DFT results

Task: estimate the r2SCAN with semicore states result for an In atom (bonded to 6 O at 2.16 to 2.33 Å) in amorphous In-Zn oxide (In:Zn = 2:1) (defect-free, quenched sample 8) (remark: such values missed their lab check, which had only other elements; a learned potential made the glass).
Answer: ¹¹⁵In NMR quadrupolar coupling parameter C_Q 218 MHz

Q: What does TASK on r2SCAN geometries give for diamond (Fd-3m structure) in which tellurium substitutes for 1.56% of the carbon atoms (2.8×10²¹ impurities per cubic centimeter) (periodic impurity array (q = 0), undoped r2SCAN latt. params., site sym. 3m, w/o SOC) (remark: not checked against measurements; another form is close in energy, and other methods may prefer it)?
A: The doping-induced valence band edge shift (aligned at the host cores) is 0.091 eV, the retained spectral weight at the valence band maximum (VBM) is 91 % and the proportion of the VBM wavefunction residing on Te is 5.4 %.

Q: What does DFT-HSE06 give for migration of the platinum interstitial in corundum (Al2O3) (path: the lowest for long-range travel, charge 0) (remark: depends on the cell's size; a rival form or path lies close; not checked against measurements)?
A: The ΔP_min, lowest principal value of the transition-state elastic dipole tensor less the orientational average of the ground-state one (P > 0 for expansion) is -4.9 eV, the middle principal value of the elastic dipole difference between the transition state and the orientational average of the ground state, positive for expansion is -2.8 eV and the maximum eigenvalue of the elastic dipole difference P_saddle − ⟨P_gs⟩, with ⟨ ⟩ the average over orientations (positive = expansive) is 5.4 eV.

Q: What does DFT-HSE06 give for Ga_Si near the Si3N4/Al0.25Ga0.75N polar-face interfaces (5.6 Å on the a-Si3N4 side of interface 1, Al0.25Ga0.75N(0001) metal face, site bonded to 4 N atoms) (remark: one site in one model; this method missed its lab check)?
A: The ε_vert(0→-1) − E_VBM(Al0.25Ga0.75N) is 2.82 eV, the E_relax after vertical transition (0 → -1) is 1.20 eV, the ε_vert(-1→0) − E_VBM(Al0.25Ga0.75N) is 0.74 eV, the E_relax after vertical transition (-1 → 0) is 0.89 eV and the mass-weighted atomic displacement on charge capture or emission, ΔQ (0/-1) is 1.9 amu^½ Å.

Q: What does DFT-PBEsol give for palladium replacing aluminum at the 60-degree (1/2)⟨110⟩ dislocation in Al (space group Fm-3m, no. 225) (1/2⟨110⟩(111) slip system, dislocation line along ⟨110⟩, one defect every 8.5 Å along the dislocation)?
A: The shortest interatomic distance to Pd in the bulk crystal is 2.80 Å and the Löwdin atomic charge on Pd (bulk) is 0.50 e.

Q: What does DFT-r2SCAN give for an O atom (bonded to 2 In and 2 Zn; 3.61 Å from the defect) at interstitial H (charge -1; as a hydroxyl; nearest metals Zn at 2.3 Å, Zn at 2.4 Å, In at 2.5 Å, Zn at 2.7 Å and Ga at 2.8 Å) in amorphous In-Ga-Zn oxide (In:Ga:Zn = 5:1:3) (remark: such values missed their lab check; a learned potential made the glass; the structure isn't a minimum in HSE06; it may ionize in a larger cell; metals trap two of the electrons, and in HSE06 such forms are almost never as stable as charge +1; includes a lasting rearrangement of the glass; the sign means little, as η is near 1)?
A: The oxygen-17 quadrupolar coupling C_Q is -2.69 MHz and the electric field gradient asymmetry parameter is 0.96.

Task: estimate the rev-vdW-DF2 result for adsorbed CH on Al/Cu-terminated θ-CuAl2(101) (surface cell area 1.41 nm²) (remark: the surface itself rearranges).
Answer: work function Φ at 4.3 nm⁻² 4.25 eV, average Bader charge per adsorbate at a coverage of 4.3 nm⁻² -1.95 e, work function Φ at 6.4 nm⁻² 4.23 eV and average Bader charge per adsorbate at a coverage of 6.4 nm⁻² -1.94 e

Task: estimate the DFT-r2SCAN result for a tungsten interstitial defect (W_i) in ordered Mg0.125Zn0.875Se (space group F-43m, no. 216) (ordered alloy).
Answer: shortest W–Se bond length, q = +3 2.70 Å, shortest W–Zn bond length, q = +2 2.61 Å, shortest W–Zn bond length, q = +1 2.58 Å and shortest W–Zn bond length, q = 0 2.57 Å